Simulation summary

BaSiS₃ (C2/m)
functional: DFT (PBEsol)
enthalpy of formation: -1.38 eV per atom

Mg₃HfPd₄ (P4/mmm)
functional: MS-PBEl
remark: doubtful: it includes the strain energy of another functional's geometry
enthalpy of formation: -0.74 eV per atom

Cu₃Si (P6₃/mmc)
functional: PBEsol+D3(BJ)-ATM
enthalpy of formation: -0.14 eV per atom
lab value: Cu3Si (phase not stated): formation enthalpy = -13.6 kJ/mol

Li₂CaGe (Fm-3m)
functional: SCAN+rVV10
remark: doubtful: it includes the strain energy of another functional's geometry
enthalpy of formation: -0.48 eV per atom